LiSc₄Zn₃ [I4/mmm]
functional: r2SCAN
formation energy: -0.3 eV per atom